| formula | case | functional | remark | ¹¹⁹Sn isotropic hyperfine parameter [MHz] | anisotropic part (A∥ − a)/2 of the ¹¹⁹Sn hyperfine interaction [MHz] |
|---|---|---|---|---|---|
| cassiterite (SnO₂) | point defect Pt(Sn), charge +1, spin 1/2, about D2h symmetry, nucleus: Sn with 6 O at 2.05 to 2.16 Å, 3.73 Å from the atom with the most spin, mean of 4 alike | HSE06 hybrid DFT | the isotropic part lacks core polarization | 41.7 | 1.59 |